Computed values

- Hf2Nb2Fe4Ge3Si4 (I4/mmm): PBEsol+Gutzwiller mass enhancement by the Gutzwiller approximation 1.13, electronic heat capacity coefficient γ by the Gutzwiller approximation, per formula unit 32.9 mJ/(mol K²), root-mean-square local moment along one axis by the Gutzwiller approximation, on the most magnetic site 1.69 μB
- Cr4LiMg2ScSi4 (P4mm, #99): r2SCAN+Gutzwiller mass enhancement by the Gutzwiller approximation 1.12, electronic heat capacity coefficient γ by the Gutzwiller approximation, per formula unit 22.5 mJ/(mol K²), root-mean-square local moment along one axis by the Gutzwiller approximation, on the most magnetic site 1.80 μB
- N6Nb4V (P6322, #182): r2SCAN+Gutzwiller mass enhancement by the Gutzwiller approximation 1.12, root-mean-square local moment along one axis by the Gutzwiller approximation, on the most magnetic site 1.67 μB
- Li2Mo3N6V (P63/mcm, #193): r2SCAN+Gutzwiller mass enhancement by the Gutzwiller approximation 1.12, root-mean-square local moment along one axis by the Gutzwiller approximation, on the most magnetic site 1.64 μB